First-principles data

Fe$_2$NiPd (Cmmm)
functional: EAM (force field)
remark: without LO-TO splitting
highest-frequency Γ mode without LO–TO splitting: 269 cm-1

TiS (P6$_3$/mmc), -3.6% uniaxial deformation along [1-100]
functional: DFT-r2SCAN
remark: without LO-TO splitting
highest-frequency Γ mode without LO–TO splitting: 350 cm-1

BrF$_5$ (Cmc2$_1$)
functional: PBEsol+D3(BJ)
remark: without LO-TO splitting
highest-frequency Γ mode without LO–TO splitting: 637 cm-1

KInTe$_2$ (I-4m2)
functional: DFT-PBEsol
remark: without LO-TO splitting
highest-frequency Γ mode without LO–TO splitting: 185 cm-1